First-principles data

Q: What does r2SCAN+rVV10 give for a neutral O-site vacancy (V_O) (site 1 of 2) in MnZnAc2O6 (#12) (30-atom cell, from the pure elements) (remark: doubtful: it includes the strain energy of another functional's geometry)?
A: The defect formation energy is 4.70 eV.

Task: estimate the PBEsol result for a neutral Ag-site vacancy (V_Ag) in Sn5Ag (#69) (24-atom cell, Ag-rich).
Answer: defect formation energy 0.21 eV

Q: What does r2SCAN+D3(BJ)-ATM give for neutral interstitial P (P_i) in In4PAsSb2 (#121) (32-atom cell, from the pure elements) (remark: doubtful)?
A: The defect formation energy is 2.10 eV.

Q: What does PBEsol give for a neutral S-site vacancy (V_S) (site 2 of 2) in Cu2BaGeS4 (#152) (24-atom cell, from the pure elements)?
A: The defect formation energy is 1.95 eV.